Simulation summary

## rock-salt SnSb (space group Fm-3m)
r²SCAN results
ΔEf: 0.02 eV/atom

## Al2Re (space group P-3m1)
GGA-PBE results
remark: doubtful: it includes the strain energy of another functional's geometry
ΔEf: -0.12 eV/atom

## PbZn2I6 (space group R3m)
PBE+D3(BJ) results
ΔEf: -0.79 eV/atom

## Pb2TiHfO6 (space group Amm2)
MACE-MPA-0 (machine-learned potential) results
ΔEf: -2.59 eV/atom

## Dy4Ni9Si4P (space group R-3m)
GGA-PBE results
ΔEf: -0.72 eV/atom

## Ba2AlTaO6 (space group P4/mmm)
GGA-PBEsol results
ΔEf: -3.06 eV/atom

## AlB3N4 (space group Imm2)
PET-OMat-S+D3(BJ) (machine-learned potential) results
ΔEf: -0.90 eV/atom

## ZrHg3 (space group Pm-3m)
PET-MAD-S 1.6 (machine-learned potential) results
ΔEf: -0.11 eV/atom

## LaLu2NbO7 (space group Cmcm)
MACE-MPA-0 (machine-learned potential) results
ΔEf: -3.51 eV/atom

## SiSn2GeO8 (space group Cmm2)
r²SCAN results
ΔEf: -2.06 eV/atom

## Dy3Mn6Si2 (space group I-42m)
GGA-PBE results
ΔEf: -0.21 eV/atom

## Ba2SO (space group P4/mmm)
vdW-DF-C09 results
ΔEf: -2.47 eV/atom

## monoclinic ZrO2 (space group P21/c)
LDA results
remark: doubtful: it includes the strain energy of another functional's geometry
ΔEf: -3.83 eV/atom
experiment: formation enthalpy -258.2 kcal/mol (baddeleyite)

## ZrTiCr2Fe2 (space group Amm2)
PET-OMat-S (machine-learned potential) results
ΔEf: -0.17 eV/atom

## SnMoS3Se (space group P3m1)
LDA results
ΔEf: -0.47 eV/atom

## Hf2MoMnAl2 (space group Amm2)
PET-OMat-S (machine-learned potential) results
ΔEf: -0.34 eV/atom